Calculated properties

Crystal & Case & Theory & Remark & Result \\
\hline
F_i in low-density a-InGaZnO4 (ρ = 5.24 g/cm³) & site of a twofold-coordinated fluoride anion at charge -1, F–Zn and F–In distances of 1.96 and 2.17 Å respectively, Fermi energy at the conduction band edge, with respect to ½F2 & HSE06 (relaxed in HSE06) & a learned potential made the glass; not checked against measurements; one site in one model & formation energy (charge -1) -3.34 eV \\
Ta(CH3NCH2)(N(CH3)2)4 adsorbed on N-terminated ε-TaN(10-11) & - & optB88-vdW//rev-vdW-DF2 & the same calculation in rev-vdW-DF2 missed its lab check; some starts fell apart, so it may be short-lived & formation energy (against Ta(s), CH4(g), NH3(g) and H2(g)) 4.86 eV \\
C2 on Mo/N-terminated β-Mo2N(001) & - & RPBE//rev-vdW-DF2 & the same calculation in rev-vdW-DF2 missed its lab check & formation energy (against CH4(g) and H2(g)) 3.37 eV \\
adsorbed CHNH on Mo(110) & - & RPBE//rev-vdW-DF2 & the same calculation in rev-vdW-DF2 missed its lab check & formation energy (against CH4(g), NH3(g) and H2(g)) 0.69 eV \\
single N-for-O substitution in an amorphous oxide with cation composition In:Ga:Zn = 4:1:1 & O site, d(In–O) = 2.08, 2.12, 2.13 Å in the defect-free cell, EF = E_CBM, chemical potentials from ½N2 and ½O2 & HSE & a learned potential made the glass; not checked against measurements, and a related check on crystals missed; one site in one model & formation energy (charge +1) 5.04 eV; formation energy (charge -1) 4.87 eV \\
CH3N adsorbed on the (111) facet of NiSi2 with Si as the terminating layer & - & RPBE//rev-vdW-DF2 & the same calculation in rev-vdW-DF2 missed its lab check & formation energy (against CH4(g), NH3(g) and H2(g)) 2.02 eV \\
adsorbed CH3C(CH)CHC(CH3)CH2O on Ru(0001) & - & rev-vdW-DF2 & this method missed its lab check & formation energy (against CH4(g), H2O(g) and H2(g)) 4.54 eV \\
adsorbed CH3NCH on Rh(111) & - & RPBE//rev-vdW-DF2 & the same calculation in rev-vdW-DF2 missed its lab check & formation energy (against CH4(g), NH3(g) and H2(g)) 2.81 eV \\
V_O near the Al2O3/4H-SiC(0001) interface & 0.8 Å into the amorphous Al2O3 from interface 1, the Si face, (0001), of 4H-SiC against Al2O3, at a site bonded to 1 Al + 1 Si, Fermi level at the VBM of 4H-SiC, against O2 molecules & HSE & one site in one model; not checked against measurements & formation energy (charge +1) 4.45 eV \\
single F-for-O substitution in an amorphous oxide with cation composition In:Ga:Zn = 1:1:2 & O site originally coordinated by two Ga (1.80, 1.88 Å) and one Zn (1.96 Å), Fermi level at the CBM, referenced to ½F2 and ½O2 & HSE06 (relaxed in HSE06) & a learned potential made the glass; not checked against measurements; one site in one model & formation energy (charge +1) -0.03 eV; formation energy (charge -1) 0.83 eV \\
interstitial O in a non-crystalline In-Ga-Zn mixed oxide (In:Ga:Zn = 3:2:1 by moles of metal) & at a site where it rests at charge 0 as a peroxide ion, with O bonded to Ga at 1.89 Å, Ga at 2.06 Å, and O bonded to Ga at 2.08 Å, In at 2.15 Å, In at 2.34 Å, Fermi level at the conduction band minimum, against ½O2 & DD-PBE0 & a learned potential made the glass; not checked against measurements, and a related check on crystals missed; a single hole may be bound too weakly; one site in one model & formation energy (charge -1) 0.14 eV \\
CHNCH adsorbed on Si-terminated tetragonal MoSi2(112) & - & RPBE//rev-vdW-DF2 & the same calculation in rev-vdW-DF2 missed its lab check; the surface itself rearranges & formation energy (against CH4(g), NH3(g) and H2(g)) 4.35 eV \\
CHCHCHC adsorbed on the (111) facet of CoSi2 with Si as the terminating layer & - & rev-vdW-DF2 & this method missed its lab check & formation energy (against CH4(g) and H2(g)) 5.08 eV \\
Mo(CO)4 adsorbed on the (110) facet of Mo5Si3 with Si as the terminating layer & - & rev-vdW-DF2 & this method missed its lab check & formation energy (against Mo(s), CH4(g), H2O(g) and H2(g)) 5.65 eV \\
interstitial H2O (molecular or as 2 OH) in a-In-Ga-Zn-O with In:Ga:Zn = 5:1:6 & at a site beside a void where it rests at charge 0 as two hydroxyls, with O bonded to Zn at 2.09 Å, In at 2.27 Å, In at 2.30 Å, and O bonded to Zn at 1.96 Å, Zn at 2.05 Å, Zn at 2.23 Å, Fermi level at the conduction band minimum, against water vapour & r²SCAN & a learned potential made the glass; not checked against measurements, and a related check on crystals missed; without dispersion; one site in one model; includes a lasting rearrangement of the glass & formation energy (charge 0) -0.86 eV \\
SiH3SiH2SiH2 on Co/Si-terminated CoSi(100) & - & RPBE//rev-vdW-DF2 & the same calculation in rev-vdW-DF2 missed its lab check; an adsorbate has partly split; some starts fell apart, so it may be short-lived & formation energy (against SiH4(g) and H2(g)) -2.03 eV \\